## free-standing (001) slab of monoclinic (P21/c) ZrO2 with 8 cation layers, after adsorption of 2 H2O per 27 Å² on each of the two surfaces
r²SCAN+rVV10 results
remark: this method missed its lab check
surface energy (mean of both faces, relative to the crystal and free H2O at 0 K): -0.05 J/m2
energy change from the bare film (per H2O taken up, negative if favorable): -1.579 eV

## free-standing (111) slab of monoclinic (P21/c) HfO2 with 5 cation layers, relaxed in-plane lattice parameters, as-cut surface areas, clean surfaces
PBEsol on r²SCAN+rVV10 geometries results
remark: not checked against measurements
surface energy (mean of both faces): 1.34 J/m2
energy relative to the bulk monoclinic (P21/c) phase: 408.0 meV per cation
magnitude of the difference between its faces' vacuum levels: 0.00 eV

## a free-standing (111) film of 2 cation layers cut from polar orthorhombic (Pca21) Hf0.5Zr0.5O2, polar axis c, Hf and Zr in alternate planes, 1×2 cell, with 1 × (O²⁻ added on the positive face and O²⁻ taken off on the negative face) per 91 Å² cell
one-shot HSE06 on r²SCAN+rVV10 orbitals and geometries results
remark: not checked against measurements; it may have no barrier to the lower form; only metastable
surface energy (mean of both faces): 1.42 J/m2
energy relative to the bulk monoclinic (P21/c) phase: 1068.2 meV per cation
energy change from the bare film (per pair of charges put on the faces, negative if favorable): 2.565 eV
change in ionisation energy from the bare film (from the bulk band edge, mean of both faces): -0.08 eV

## a free-standing (210) film of 5 cation layers cut from brookite (Pbca) TiO2, indexed on a 9.2 × 5.4 × 5.1 Å cell, bare
r²SCAN+rVV10 results
remark: not checked against measurements
surface energy (mean of both faces): 1.12 J/m2
magnitude of the difference between its faces' vacuum levels: 0.00 eV